{"compound": "Li-Pd-Ga compound Li₂PdGa", "space_group": "F4̄3m", "system": "at the r2SCAN equilibrium geometry", "method": "PBEsol", "G/A (ballistic) across (001) [×10¹⁵ S/m²]": 0.934, "G/A (ballistic) across (110) [×10¹⁵ S/m²]": 0.886, "G/A (ballistic) across (111) [×10¹⁵ S/m²]": 0.902}
{"compound": "half-Heusler NiZnSb", "method": "r²SCAN", "remark": "not checked against measurements", "G/A (ballistic) across (001) [×10¹⁵ S/m²]": 0.754, "G/A (ballistic) across (110) [×10¹⁵ S/m²]": 0.742, "G/A (ballistic) across (111) [×10¹⁵ S/m²]": 0.784, "ballistic conductance per area, mean over all planes [×10¹⁵ S/m²]": 0.761}
{"compound": "LuNiC₂ (lutetium nickel carbide)", "space_group": "Amm2", "method": "RPBE", "remark": "not checked against measurements; the lattice has imaginary phonons at 295 K in one or more functionals", "G/A (ballistic) across (001) [×10¹⁵ S/m²]": 0.180, "G/A (ballistic) across (100) [×10¹⁵ S/m²]": 0.570, "G/A (ballistic) across (010) [×10¹⁵ S/m²]": 0.276, "G/A (ballistic) across (110) [×10¹⁵ S/m²]": 0.462, "G/A (ballistic) across (101) [×10¹⁵ S/m²]": 0.500, "G/A (ballistic) across (011) [×10¹⁵ S/m²]": 0.246}
{"compound": "Lu-Ni-Sn compound LuNiSn₄", "space_group": "Cmmm", "system": "DFT-r2SCAN optimised structure, a0 < c0 < b0", "method": "r²SCAN", "G/A (ballistic) across (001) [×10¹⁵ S/m²]": 0.415, "G/A (ballistic) across (100) [×10¹⁵ S/m²]": 0.486, "G/A (ballistic) across (010) [×10¹⁵ S/m²]": 0.183, "G/A (ballistic) across (110) [×10¹⁵ S/m²]": 0.482, "G/A (ballistic) across (101) [×10¹⁵ S/m²]": 0.442, "G/A (ballistic) across (011) [×10¹⁵ S/m²]": 0.411}
{"compound": "La2Ni2Zn", "space_group": "Immm", "system": "r2SCAN structure, axes a < b < c", "method": "PBEsol", "G/A (ballistic) across (001) [×10¹⁵ S/m²]": 0.385, "G/A (ballistic) across (100) [×10¹⁵ S/m²]": 0.558, "G/A (ballistic) across (010) [×10¹⁵ S/m²]": 0.518, "G/A (ballistic) across (110) [×10¹⁵ S/m²]": 0.534, "G/A (ballistic) across (101) [×10¹⁵ S/m²]": 0.531, "G/A (ballistic) across (011) [×10¹⁵ S/m²]": 0.498}
{"compound": "HfMoGe (hafnium molybdenum germanide)", "space_group": "Pnma", "system": "relaxed using the r2SCAN functional, b the shortest axis and c the longest", "method": "r²SCAN", "G/A (ballistic) across (111) [×10¹⁵ S/m²]": 0.306}
{"compound": "MoPt2-type VNi₂", "system": "r2SCAN-relaxed structure, a < b < c", "method": "r²SCAN", "G/A (ballistic) across (001) [×10¹⁵ S/m²]": 0.596, "G/A (ballistic) across (100) [×10¹⁵ S/m²]": 1.49, "G/A (ballistic) across (010) [×10¹⁵ S/m²]": 1.15, "G/A (ballistic) across (110) [×10¹⁵ S/m²]": 1.37, "G/A (ballistic) across (101) [×10¹⁵ S/m²]": 1.42, "G/A (ballistic) across (011) [×10¹⁵ S/m²]": 1.06}
{"compound": "Ni₂HfSb (nickel hafnium antimonide)", "space_group": "P6₃/mmc", "system": "at the r2SCAN equilibrium geometry", "method": "PBEsol", "G/A (ballistic) across (0001) [×10¹⁵ S/m²]": 0.325, "G/A (ballistic) across (101̄0) [×10¹⁵ S/m²]": 0.571, "G/A (ballistic) across (112̄0) [×10¹⁵ S/m²]": 0.575, "G/A (ballistic) across (101̄1) [×10¹⁵ S/m²]": 0.539}
{"compound": "La-Rh-Sn compound LaRhSn", "space_group": "P6̄2m", "system": "at the r2SCAN equilibrium geometry", "method": "r²SCAN", "G/A (ballistic) across (0001) [×10¹⁵ S/m²]": 0.414, "G/A (ballistic) across (101̄0) [×10¹⁵ S/m²]": 0.347, "G/A (ballistic) across (112̄0) [×10¹⁵ S/m²]": 0.350, "G/A (ballistic) across (101̄1) [×10¹⁵ S/m²]": 0.385}
{"compound": "La₃In₄Ge (lanthanum indium germanide)", "space_group": "I4/mcm", "system": "at the r2SCAN equilibrium geometry", "method": "PBEsol", "G/A (ballistic) across (001) [×10¹⁵ S/m²]": 0.235, "G/A (ballistic) across (100) [×10¹⁵ S/m²]": 0.252, "G/A (ballistic) across (110) [×10¹⁵ S/m²]": 0.250, "G/A (ballistic) across (101) [×10¹⁵ S/m²]": 0.249, "G/A (ballistic) across (111) [×10¹⁵ S/m²]": 0.246}
{"compound": "Sr-Sn compound SrSn₄", "space_group": "Cmcm", "system": "DFT-r2SCAN optimised structure, a0 < c0 < b0", "method": "r2SCAN + SOC", "G/A (ballistic) across (001) [×10¹⁵ S/m²]": 0.422, "G/A (ballistic) across (100) [×10¹⁵ S/m²]": 0.544, "G/A (ballistic) across (010) [×10¹⁵ S/m²]": 0.439, "G/A (ballistic) across (110) [×10¹⁵ S/m²]": 0.535, "G/A (ballistic) across (101) [×10¹⁵ S/m²]": 0.510, "G/A (ballistic) across (011) [×10¹⁵ S/m²]": 0.420}
{"compound": "LaMgCu2", "space_group": "P63/mmc", "system": "r2SCAN structure", "method": "r2SCAN + SOC", "G/A (ballistic) across (0001) [×10¹⁵ S/m²]": 0.366, "G/A (ballistic) across (101̄0) [×10¹⁵ S/m²]": 0.645, "G/A (ballistic) across (112̄0) [×10¹⁵ S/m²]": 0.648, "G/A (ballistic) across (101̄1) [×10¹⁵ S/m²]": 0.619}
{"compound": "La-Zn-Sn compound La₂Zn₅Sn", "space_group": "Cmcm", "system": "DFT-r2SCAN optimised structure, a0 < c0 < b0", "method": "LAK", "G/A (ballistic) across (001) [×10¹⁵ S/m²]": 0.261, "G/A (ballistic) across (100) [×10¹⁵ S/m²]": 0.349, "G/A (ballistic) across (010) [×10¹⁵ S/m²]": 0.188, "G/A (ballistic) across (110) [×10¹⁵ S/m²]": 0.341, "G/A (ballistic) across (101) [×10¹⁵ S/m²]": 0.334, "G/A (ballistic) across (011) [×10¹⁵ S/m²]": 0.248}
{"compound": "Ti3AuH3", "space_group": "Pm-3n", "system": "r2SCAN structure", "method": "r2SCAN + SOC", "G/A (ballistic) across (001) [×10¹⁵ S/m²]": 0.423, "G/A (ballistic) across (110) [×10¹⁵ S/m²]": 0.422, "G/A (ballistic) across (111) [×10¹⁵ S/m²]": 0.440}
{"compound": "Li-Pt-In compound Li₂PtIn", "space_group": "F4̄3m", "method": "TASK", "remark": "not checked against measurements", "G/A (ballistic) across (001) [×10¹⁵ S/m²]": 0.805, "G/A (ballistic) across (110) [×10¹⁵ S/m²]": 0.767, "G/A (ballistic) across (111) [×10¹⁵ S/m²]": 0.774, "ballistic conductance per area, mean over all planes [×10¹⁵ S/m²]": 0.780}
{"compound": "Zr₃Cu₄Si₆ (zirconium copper silicide)", "space_group": "I4/mmm", "system": "at the r2SCAN equilibrium geometry", "method": "r²SCAN", "G/A (ballistic) across (001) [×10¹⁵ S/m²]": 0.169, "G/A (ballistic) across (100) [×10¹⁵ S/m²]": 0.365, "G/A (ballistic) across (110) [×10¹⁵ S/m²]": 0.340, "G/A (ballistic) across (101) [×10¹⁵ S/m²]": 0.364, "G/A (ballistic) across (111) [×10¹⁵ S/m²]": 0.339}
{"compound": "Pd5CdAs", "space_group": "P4/mmm", "system": "r2SCAN structure", "method": "r²SCAN", "G/A (ballistic) across (001) [×10¹⁵ S/m²]": 0.538, "G/A (ballistic) across (100) [×10¹⁵ S/m²]": 0.433, "G/A (ballistic) across (110) [×10¹⁵ S/m²]": 0.477, "G/A (ballistic) across (101) [×10¹⁵ S/m²]": 0.488, "G/A (ballistic) across (111) [×10¹⁵ S/m²]": 0.492}
{"compound": "La2Ni2In", "space_group": "Pbam", "system": "r2SCAN structure, axes c < a < b", "method": "HSE06", "G/A (ballistic) across (001) [×10¹⁵ S/m²]": 0.419, "G/A (ballistic) across (100) [×10¹⁵ S/m²]": 0.248, "G/A (ballistic) across (010) [×10¹⁵ S/m²]": 0.272, "G/A (ballistic) across (110) [×10¹⁵ S/m²]": 0.261, "G/A (ballistic) across (101) [×10¹⁵ S/m²]": 0.390, "G/A (ballistic) across (011) [×10¹⁵ S/m²]": 0.416}
{"compound": "tetragonal Mo₅Si₃", "method": "r²SCAN", "remark": "not checked against measurements", "G/A (ballistic) across (001) [×10¹⁵ S/m²]": 0.432, "G/A (ballistic) across (100) [×10¹⁵ S/m²]": 0.496, "G/A (ballistic) across (110) [×10¹⁵ S/m²]": 0.463, "G/A (ballistic) across (101) [×10¹⁵ S/m²]": 0.449, "G/A (ballistic) across (111) [×10¹⁵ S/m²]": 0.457, "ballistic conductance per area, mean over all planes [×10¹⁵ S/m²]": 0.471}
{"compound": "Zr₃NiO (zirconium nickel oxide)", "space_group": "Cmcm", "system": "DFT-r2SCAN optimised structure, a0 < c0 < b0", "method": "r2SCAN + SOC", "G/A (ballistic) across (111) [×10¹⁵ S/m²]": 0.539}
{"compound": "YOsB4", "space_group": "Pbam", "system": "r2SCAN structure, axes c < a < b", "method": "HSE06", "G/A (ballistic) across (001) [×10¹⁵ S/m²]": 0.196, "G/A (ballistic) across (100) [×10¹⁵ S/m²]": 0.242, "G/A (ballistic) across (010) [×10¹⁵ S/m²]": 0.212, "G/A (ballistic) across (110) [×10¹⁵ S/m²]": 0.240, "G/A (ballistic) across (101) [×10¹⁵ S/m²]": 0.215, "G/A (ballistic) across (011) [×10¹⁵ S/m²]": 0.202}
{"compound": "Ti₈C₅ (titanium carbide)", "space_group": "R3̄m", "system": "at the r2SCAN equilibrium geometry", "method": "PBEsol", "G/A (ballistic) across (0001) [×10¹⁵ S/m²]": 0.199, "G/A (ballistic) across (101̄0) [×10¹⁵ S/m²]": 0.213, "G/A (ballistic) across (112̄0) [×10¹⁵ S/m²]": 0.208, "G/A (ballistic) across (101̄1) [×10¹⁵ S/m²]": 0.214}
{"compound": "Ba-Pt-Al compound Ba₃Pt₄Al₄", "space_group": "Cmcm", "system": "relaxed using the r2SCAN functional, b the shortest axis and c the longest", "method": "HSE06", "G/A (ballistic) across (001) [×10¹⁵ S/m²]": 0.279, "G/A (ballistic) across (100) [×10¹⁵ S/m²]": 0.259, "G/A (ballistic) across (010) [×10¹⁵ S/m²]": 0.214, "G/A (ballistic) across (110) [×10¹⁵ S/m²]": 0.241, "G/A (ballistic) across (101) [×10¹⁵ S/m²]": 0.276, "G/A (ballistic) across (011) [×10¹⁵ S/m²]": 0.251}
{"compound": "LuZn12", "space_group": "I4/mmm", "system": "r2SCAN structure", "method": "HSE06", "G/A (ballistic) across (001) [×10¹⁵ S/m²]": 0.600, "G/A (ballistic) across (100) [×10¹⁵ S/m²]": 0.388, "G/A (ballistic) across (110) [×10¹⁵ S/m²]": 0.407, "G/A (ballistic) across (101) [×10¹⁵ S/m²]": 0.557, "G/A (ballistic) across (111) [×10¹⁵ S/m²]": 0.529}
{"compound": "CaMgPd", "space_group": "Pnma", "system": "r2SCAN structure, axes b < a < c", "method": "r2SCAN + SOC", "G/A (ballistic) across (001) [×10¹⁵ S/m²]": 0.409, "G/A (ballistic) across (100) [×10¹⁵ S/m²]": 0.429, "G/A (ballistic) across (010) [×10¹⁵ S/m²]": 0.449, "G/A (ballistic) across (110) [×10¹⁵ S/m²]": 0.482, "G/A (ballistic) across (101) [×10¹⁵ S/m²]": 0.422, "G/A (ballistic) across (011) [×10¹⁵ S/m²]": 0.461}
{"compound": "rock-salt SnP", "space_group": "Fm-3m", "method": "RPBE", "remark": "not checked against measurements", "G/A (ballistic) across (001) [×10¹⁵ S/m²]": 0.713, "G/A (ballistic) across (110) [×10¹⁵ S/m²]": 0.815, "G/A (ballistic) across (111) [×10¹⁵ S/m²]": 0.859, "ballistic conductance per area, mean over all planes [×10¹⁵ S/m²]": 0.801}
{"compound": "Hf-Ni compound HfNi₃", "space_group": "P6₃/mmc", "system": "at the r2SCAN equilibrium geometry", "method": "r²SCAN", "G/A (ballistic) across (0001) [×10¹⁵ S/m²]": 0.308, "G/A (ballistic) across (101̄0) [×10¹⁵ S/m²]": 0.163, "G/A (ballistic) across (112̄0) [×10¹⁵ S/m²]": 0.164, "G/A (ballistic) across (101̄1) [×10¹⁵ S/m²]": 0.245}
{"compound": "La3TiSb5", "space_group": "P63/mcm", "system": "r2SCAN structure", "method": "HSE06", "remark": "without dispersion, so weakly bound layers or chains may lie too far apart", "G/A (ballistic) across (0001) [×10¹⁵ S/m²]": 0.300, "G/A (ballistic) across (101̄0) [×10¹⁵ S/m²]": 0.154, "G/A (ballistic) across (112̄0) [×10¹⁵ S/m²]": 0.156, "G/A (ballistic) across (101̄1) [×10¹⁵ S/m²]": 0.276}
{"compound": "PtPb4", "space_group": "P4/nbm", "system": "r2SCAN structure", "method": "r2SCAN + SOC", "G/A (ballistic) across (001) [×10¹⁵ S/m²]": 0.378, "G/A (ballistic) across (100) [×10¹⁵ S/m²]": 0.325, "G/A (ballistic) across (110) [×10¹⁵ S/m²]": 0.339, "G/A (ballistic) across (101) [×10¹⁵ S/m²]": 0.373, "G/A (ballistic) across (111) [×10¹⁵ S/m²]": 0.368}
{"compound": "Pt₃Ge₂ (platinum germanide)", "space_group": "Cmcm", "system": "DFT-r2SCAN optimised structure, a0 < c0 < b0", "method": "PBEsol", "G/A (ballistic) across (001) [×10¹⁵ S/m²]": 0.515, "G/A (ballistic) across (100) [×10¹⁵ S/m²]": 0.739, "G/A (ballistic) across (010) [×10¹⁵ S/m²]": 0.484, "G/A (ballistic) across (110) [×10¹⁵ S/m²]": 0.719, "G/A (ballistic) across (101) [×10¹⁵ S/m²]": 0.693, "G/A (ballistic) across (011) [×10¹⁵ S/m²]": 0.503}
{"compound": "CaGaN (calcium gallium nitride)", "space_group": "P4/nmm", "system": "at the r2SCAN equilibrium geometry", "method": "HSE06", "G/A (ballistic) across (001) [×10¹⁵ S/m²]": 0.114, "G/A (ballistic) across (100) [×10¹⁵ S/m²]": 0.356, "G/A (ballistic) across (110) [×10¹⁵ S/m²]": 0.367, "G/A (ballistic) across (101) [×10¹⁵ S/m²]": 0.324, "G/A (ballistic) across (111) [×10¹⁵ S/m²]": 0.350}
{"compound": "SrPd5", "space_group": "P6/mmm", "method": "r2SCAN + SOC", "remark": "not checked against measurements", "G/A (ballistic) across (0001) [×10¹⁵ S/m²]": 0.826, "G/A (ballistic) across (101̄0) [×10¹⁵ S/m²]": 0.566, "G/A (ballistic) across (112̄0) [×10¹⁵ S/m²]": 0.575, "G/A (ballistic) across (101̄1) [×10¹⁵ S/m²]": 0.792, "ballistic conductance per area, mean over all planes [×10¹⁵ S/m²]": 0.712}